First-principles data

We ran HISS on a threefold-coordinated C atom with one dangling bond and three Si neighbours, near the interface between Al₂O₃ and 4H-SiC(0001) (1.0 Å into the 4H-SiC from interface 2, the C face, (000-1), of 4H-SiC against Al2O3, total charge +1, reaction: among the atoms of C-H + H on an anion, a step that breaks C-H, O-Al and O-H and forms C-H, O-H and Al-O) (remark: one path at one site in one model; a more direct path may be much lower; not checked against measurements) and found that its forward barrier height is 2.00 eV and its reverse energy barrier is 1.48 eV.

When regular Si-O bond near the a-SiO₂/a-InGaZnO₄ interface (0.4 Å into the amorphous InGaZnO4 from interface 1, total charge 0, reaction: Si-O + H2 → Si-H + H-O) is calculated with DFT-r2SCAN (remark: one path at one site in one model; not checked against measurements), the forward barrier height is 1.74 eV, the reverse energy barrier is 1.81 eV and the total-energy change from initial to final state is -0.06 eV.

When O-vacancy defect near the interface of an amorphous HfO₂ film on amorphous In₃GaZn₂O₈ (0.1 Å into the amorphous HfO2 from interface 1, total charge +1, reaction: H in the O vacancy → the vacancy + H on a nearby anion) is calculated with DFT-r2SCAN (remark: one path at one site in one model; not checked against measurements), the forward barrier height is 1.40 eV.

When an As dangling bond (back-bonded to two Ga) near the Al₂O₃/As-terminated GaAs(001) interface (0.7 Å into the GaAs from interface 1, the upper As-terminated (001) face of GaAs against Al2O3, total charge 0, reaction: As-H → bare As + H in a nearby bond) is calculated with DFT-r2SCAN (remark: one path at one site in one model; the bonds that change differ from those named; not checked against measurements), the forward barrier height is 1.57 eV, the reverse energy barrier is 0.51 eV and the total-energy change from initial to final state is 1.06 eV.

We ran HISS on a regular Si-O bond near the interface of Si4O5N2 on Si(001) (0.7 Å into the Si from interface 1, total charge 0, reaction: Si-O + HF → Si-F + H-O) (remark: one path at one site in one model; not checked against measurements) and found that its forward barrier height is 0.43 eV, its reverse energy barrier is 1.67 eV and its total-energy change from initial to final state is -1.24 eV.

We ran HISS on an O vacancy near the interface of monoclinic HfO₂(001) on amorphous SiO₂ (1.5 Å into the monoclinic HfO2 from interface 1, total charge 0, reaction: the O vacancy + H2 → 2 H on its cations) (remark: one path at one site in one model; the H2 is bound to the site; the start is hardly a minimum; not checked against measurements) and found that its forward barrier height is 0.02 eV and its total-energy change from initial to final state is -1.48 eV.

When a regular B-N bond near the interface of h-BN on monolayer WSe2 (1.9 Å into the h-BN from interface 1, total charge 0, reaction: among the atoms of B-N + H2, a step that breaks H-H and forms B-H and N-H) is calculated with HISS (remark: one path at one site in one model; a more direct path may be much lower; may include a change elsewhere in the stack; not checked against measurements), the forward barrier height is 1.86 eV and the reverse energy barrier is 0.56 eV.

We ran DFT-HSE06 on Si_2O≡Si dangling bond near the interface in Si(001)/SiO₂/HfO₂ (0.5 Å into the Si from interface 4, the lower (001) face of Si against SiO2, total charge 0, reaction: Si-H → bare Si + H on a nearby anion) (remark: one path at one site in one model; this method missed its lab check) and found that its forward barrier height is 2.64 eV.

When a silicon dangling bond back-bonded to three oxygen atoms near the interface of SiO₂ with Si₀.₇₅Ge₀.₂₅(001) coherently strained to Si (3.6 Å into the amorphous SiO2 from interface 2, total charge 0, reaction: Si-H + HCl → Si-Cl + H2) is calculated with DFT-HSE06 (remark: one path at one site in one model; not checked against measurements), the forward barrier height is 1.66 eV, the reverse energy barrier is 2.06 eV and the total-energy change from initial to final state is -0.39 eV.

We ran LC-ωPBE on a threefold-coordinated Si atom with one dangling bond and three C neighbours, near the interface between SiO₂ and 4H-SiC(112̄0) (0.8 Å into the 4H-SiC from interface 1, total charge 0, reaction: Si• + H2 → Si-H + H) (remark: one path at one site in one model; the same calculation in HSE06 missed its lab check) and found that its forward barrier height is 0.67 eV, its reverse energy barrier is 0.17 eV and its total-energy change from initial to final state is 0.50 eV.

When an As dangling bond (backed by three Ga) near the interface of HfO2 on GaAs(110) (1.2 Å into the GaAs from interface 2, the lower (110) face of GaAs against HfO2, total charge 0, reaction: As• + H2 → As-H + H) is calculated with RPBE (remark: one path at one site in one model; the released atom ends up bonded, not free; not checked against measurements), the forward barrier height is 0.65 eV, the reverse energy barrier is 0.56 eV and the total-energy change from initial to final state is 0.10 eV.

We ran DFT-HSE06 on a near-interface N dangling bond back-bonded to two Ga and one Al for Si₃N₄ on polar Al₀.₂₅Ga₀.₇₅N faces (0.8 Å into the Al0.25Ga0.75N from interface 2, the N face, (000-1), of Al0.25Ga0.75N against Si3N4, total charge 0, reaction: N• + H2 → N-H + H) (remark: one path at one site in one model; the released atom ends up bonded, not free; more than one step, with one saddle converged; not checked against measurements) and found that its forward barrier height is 0.35 eV and its reverse energy barrier is 0.90 eV.

We ran r2SCAN+rVV10 on a Si dangling bond back-bonded to three Si atoms near the HfO₂/Si(001) interface (0.6 Å into the Si from interface 1, the upper (001) face of Si against HfO2, total charge 0, reaction: Si• + H2O → Si-OH + H) (remark: one path at one site in one model; the released atom ends up bonded, not free; an end point may not be fully relaxed; more than one step, with one saddle converged; not checked against measurements) and found that its forward barrier height is 1.46 eV and its reverse energy barrier is 1.18 eV.

When regular In-O bond near the a-Al₂O₃/a-InGaZnO₄ interface (2.0 Å into the amorphous InGaZnO4 from interface 1, total charge 0, reaction: among the atoms of In-O + HF, a step that breaks In-O, In-O, In-O, In-O, Zn-O, O-Al and O-H and forms In-O, In-O, In-F, In-O, O-Al, O-Al and O-H) is calculated with RPBE (remark: one path at one site in one model; a more direct path may be much lower; not checked against measurements), the forward barrier height is 0.71 eV and the reverse energy barrier is 1.00 eV.

When near-interfacial nitrogen vacancy in the Si₃N₄/Si(001) system (3.7 Å into the amorphous Si3N4 from interface 1, total charge +1, reaction: the N vacancy + H2 → 2 H on its cations) is calculated with DFT-HSE06 (remark: one path at one site in one model; a route with other bond changes is lower; not checked against measurements), the forward barrier height is 1.70 eV and the reverse energy barrier is 2.63 eV.

When O-vacancy defect near the interface of an amorphous Al₂O₃ film on amorphous SiO₂ (1.2 Å into the amorphous Al2O3 from interface 1, total charge +2, reaction: H in the O vacancy + H on a nearby anion → the vacancy + H2) is calculated with HISS (remark: one path at one site in one model; more than one step, with one saddle converged; the reactants have a lower arrangement; not checked against measurements), the forward barrier height is 0.59 eV.